Task: estimate the TM result for Cr2HfZrN4 in R3m.
Answer: near-Fermi-level density of states (DOS, window half-width ≈ 0.4 eV) 0.245 states/eV per atom, spin polarisation near the Fermi level -41.99 % and max. atomic spin moment ms 2.452 μ_B

Task: estimate the DFT (PBEsol) result for substitutional Au on the Cd site (site 1 of 5) in Cd5ZnSe6 in No. 1 (1 in 10).
Answer: energy of substitution 2.00 eV

Q: What does r2SCAN+rVV10 give for substitutional N on the O site in Ba2IrO4 in No. 123 (1 in 16) (remark: not the ground state)?
A: The net spin magnetic moment per cell is 9 μ_B and the max. atomic spin moment ms is 1.337 μ_B.

Task: estimate the DFT (LDA) result for TaMn2Ge(110) in No. 225 (10.4 Å film).
Answer: magnetic moment 0.61 μB per atom